Calculated properties

A H–Zr defect pair (H_i–Zr_Hf) in m-HfO2 (net spin 1 μB at charge 0 and 0 μB at charge -1, in a metastable form at charge 0) was studied in DD-r2SCAN (remark: one charge is never the lowest (negative U); such values missed their lab check), where its PL FWHM (0 K, electron capture, initial charge 0) equals 0.64 eV.